DFT results

Q: What does PET-OMat-S (machine-learned potential) give for Zr4CN3 [C2/m, no. 12]?
A: The formation energy is -1.63 eV per atom.

Task: estimate the PBEsol result for Mo3Al3SiGe2 [C2, no. 5].
Answer: formation energy -0.36 eV per atom

Q: What does LDA give for Zr6CoInSb [P-62m] (remark: doubtful: it includes the strain energy of another functional's geometry)?
A: The formation energy is -0.47 eV per atom.

Q: What does PBE give for Ga2TeS2 [P1, no. 1]?
A: The formation energy is -0.53 eV per atom.

Q: What does PBE give for Zr3SnSi4S2O14 [Pm]?
A: The formation energy is -2.52 eV per atom.

Q: What does r²SCAN give for ordered MgSn0.25Ge0.25Si0.5N2 [P1, no. 1]?
A: The formation energy is -0.97 eV per atom.

Task: estimate the PET-OMat-S+D3(BJ) (machine-learned potential) result for ordered Ga0.8Al0.2P0.8As0.2 [Cm, no. 8].
Answer: formation energy -0.41 eV per atom

Task: estimate the PET-OMat-S (machine-learned potential) result for Al3AsSb2 [Imm2].
Answer: formation energy -0.24 eV per atom

Q: What does RPBE give for NbP [I41md, no. 109] (remark: doubtful: it includes the strain energy of another functional's geometry)?
A: The formation energy is -1.00 eV per atom.

Task: estimate the PBE+D3(BJ) result for K2NaCl3 [P-3m1] (remark: doubtful: it includes the strain energy of another functional's geometry).
Answer: formation energy -2.06 eV per atom

Task: estimate the SevenNet-0 (machine-learned potential) result for MgCdSe2 [R-3m].
Answer: formation energy -0.83 eV per atom

Q: What does PET-OMat-S (machine-learned potential) give for YTaC2 [R-3m, no. 166]?
A: The formation energy is -0.56 eV per atom.

Task: estimate the PBEsol result for Sn2Ge5C [Pm, no. 6].
Answer: formation energy 0.53 eV per atom

Task: estimate the LDA result for TaNbC [P3m1, no. 156] (remark: doubtful: it includes the strain energy of another functional's geometry).
Answer: formation energy -0.62 eV per atom

Q: What does PBE+D3(BJ) give for ordered PtS0.5TeSe0.5 [P3m1, no. 156]?
A: The formation energy is -0.39 eV per atom.

Q: What does PBE give for LiGeSiN3 [Cm]?
A: The formation energy is -0.73 eV per atom.